DFT results

Q: What does HSE06-D3(BJ)//r²SCAN+rVV10 give for the reaction O-[C5H10F3Si]* + Hf(NMe2)4 → O-Hf(NMe2)3* + [C5H10F3Si]NMe2 (Hf(NMe2)4 = tetrakis(dimethylamido)hafnium) at a full inhibitor layer of (dimethylamino)dimethyl(3,3,3-trifluoropropyl)silane (bound by SiMe2(C2H4CF3)(NMe2) + H* → SiC5H10F3* + C2H7N; 1.7 per nm²) on amorphous HfO2 with 6.7 OH/nm² (1.19 nm² cell) (remark: not checked against measurements; an unconfirmed saddle; one patch of a glass that a learned potential made; other bonds change too)?
A: The ETS relative to the separated reactants is 0.50 eV and the transition-state energy relative to the adsorbed state is 1.34 eV.